{"formula": "Al2MnTi", "sg": "P4/mmm, tetragonal", "xc": "DFT-PBEsol", "softest optical mode frequency at q = 0 (negative if unstable) [cm-1]": 180.3}
{"formula": "Ni3Ti", "sg": "I4/mmm, tetragonal", "xc": "DFT-PBEsol", "softest optical mode frequency at q = 0 (negative if unstable) [cm-1]": 203.3}
{"formula": "HfFeRhAl", "sg": "F-43m", "xc": "DFT-PBEsol", "softest optical mode frequency at q = 0 (negative if unstable) [cm-1]": 197.1}
{"formula": "RuNi4Al5", "sg": "C2/m", "xc": "DFT-PBEsol", "softest optical mode frequency at q = 0 (negative if unstable) [cm-1]": 125.9}
{"formula": "Ni2HfSi2", "sg": "P4/nmm, tetragonal", "xc": "DFT-PBEsol", "softest optical mode frequency at q = 0 (negative if unstable) [cm-1]": 87.02}
{"formula": "Ag2PdY3", "sg": "P-3m1, trigonal", "xc": "DFT-PBEsol", "softest optical mode frequency at q = 0 (negative if unstable) [cm-1]": 42.37}
{"formula": "IrSc6As2", "sg": "P-62m, hexagonal", "xc": "PET-MAD-S 1.6 (machine-learned potential)", "softest optical mode frequency at q = 0 (negative if unstable) [cm-1]": 61.59}
{"formula": "Cu2PdSc2", "sg": "P4/mbm, tetragonal", "xc": "PET-OMat-S (machine-learned potential)", "softest optical mode frequency at q = 0 (negative if unstable) [cm-1]": 45.90}
{"formula": "Ni2CoW", "sg": "I4/mmm, tetragonal", "xc": "EAM (force field)", "softest optical mode frequency at q = 0 (negative if unstable) [cm-1]": 121.7}
{"formula": "Nb2RuTe4", "sg": "C2/m", "xc": "DFT-PBEsol", "softest optical mode frequency at q = 0 (negative if unstable) [cm-1]": 68.40}
{"formula": "Pt2Ru5", "sg": "Immm, orthorhombic", "xc": "DFT-PBEsol", "softest optical mode frequency at q = 0 (negative if unstable) [cm-1]": 92.99}
{"formula": "Al2ScYN4", "sg": "R3m, rhombohedral", "xc": "DFT-PBEsol", "softest optical mode frequency at q = 0 (negative if unstable) [cm-1]": 129.8}
{"formula": "ZnRh2Mo", "sg": "P4/mmm, tetragonal", "xc": "DFT (LDA)", "softest optical mode frequency at q = 0 (negative if unstable) [cm-1]": 142.8}
{"formula": "Al4CoSc2Ge2", "sg": "I4/mmm, tetragonal", "xc": "PET-OMat-S (machine-learned potential)", "softest optical mode frequency at q = 0 (negative if unstable) [cm-1]": 89.46}
{"formula": "Li2TeF6", "sg": "P-31m", "xc": "PET-MAD-S 1.6 (machine-learned potential)", "softest optical mode frequency at q = 0 (negative if unstable) [cm-1]": -43.64}
{"formula": "Ni3Co2", "sg": "I4/mmm, tetragonal", "xc": "EAM (force field)", "softest optical mode frequency at q = 0 (negative if unstable) [cm-1]": 114.7}
{"formula": "BaIrNiSi2", "sg": "I-4m2", "xc": "MACE-MPA-0 (machine-learned potential)", "softest optical mode frequency at q = 0 (negative if unstable) [cm-1]": 82.42}
{"formula": "Ni2Cu3Al3", "sg": "P-62m", "xc": "EAM (force field)", "softest optical mode frequency at q = 0 (negative if unstable) [cm-1]": 56.11}
{"formula": "BaCaPb", "sg": "P4/nmm", "xc": "rev-vdW-DF2", "softest optical mode frequency at q = 0 (negative if unstable) [cm-1]": 41.58}
{"formula": "Al4RhRu3", "sg": "I4/mmm, tetragonal", "xc": "DFT-PBEsol", "softest optical mode frequency at q = 0 (negative if unstable) [cm-1]": 154.2}
{"formula": "ZnTi2Zr3", "sg": "P4/mmm, tetragonal", "xc": "DFT-PBEsol", "softest optical mode frequency at q = 0 (negative if unstable) [cm-1]": 74.77}
{"formula": "GaHf4GeC2", "sg": "P-6m2, hexagonal", "xc": "MACE-MPA-0 (machine-learned potential)", "softest optical mode frequency at q = 0 (negative if unstable) [cm-1]": 55.11}
{"formula": "Mn4WNb", "sg": "P-3m1, trigonal", "xc": "DFT-PBEsol", "softest optical mode frequency at q = 0 (negative if unstable) [cm-1]": 91.12}
{"formula": "Ni7Pt3", "sg": "C2/m, monoclinic", "xc": "PET-OMat-S (machine-learned potential)", "softest optical mode frequency at q = 0 (negative if unstable) [cm-1]": 82.54}